compound; system; theory; remark; reaction energy with each species adsorbed separately [eV]
HCHO(a) → CH2(a) + O(a) on Rh(111) precovered with 1.3 hexafluoroacetylacetonato ligands/nm²; 1.57 nm² cell, hfac: hexafluoroacetylacetonate; RPBE//rev-vdW-DF2; not checked against measurements; -0.10